First-principles data

When VBaO2S (P4/mmm) is calculated with CHGNet 0.3.0 (machine-learned potential), the B_0 is 89 GPa.
In the lab, CdSe (P63mc) shows a bulk modulus of 53 GPa. When wurtzite CdSe (P63mc) is calculated with PBE, the B_0 is 45 GPa.
When Cd6S5Se (P-3m1) is calculated with PBEsol, the B_0 is 82 GPa.
We ran PET-MAD-S 1.6 (machine-learned potential) on Sr2PH (P4/mmm) (on the lattice of Sr2AsH) and found that its B_0 is 34 GPa.
We ran SevenNet-0 (machine-learned potential) on PdCo4Fe5 (P4/mmm) (remark: doubtful: it relaxed to a cell whose proportions differ from the given one's by over 8%) and found that its B_0 is 104 GPa.
We ran r2SCAN on ordered AlP0.25As0.75 (Pmm2) (on the lattice of Ga4PAs3) and found that its B_0 is 82 GPa.
When Zr3Si3N8 (R-3m) is calculated with PET-MAD-S 1.6+D3(BJ) (machine-learned potential), the B_0 is 237 GPa.
When CoCu3 (Pmm2) is calculated with PET-OMat-S (machine-learned potential), the B_0 is 155 GPa.
We ran PBEsol on ZnCaO2 (C2/m) and found that its B_0 is 126 GPa.
When Fe (Im-3m) is measured, the bulk modulus is 172 GPa (polycrystal, 298 K). When bcc Fe (Im-3m) is calculated with MEAM (force field), the B_0 is 173 GPa.
When AuCu3-type In3Sc (Pm-3m) is calculated with PW91, the B_0 is 56 GPa.
We ran PET-MAD-S 1.6 (machine-learned potential) on Sr3PbF8 (C2/m) and found that its B_0 is 74 GPa.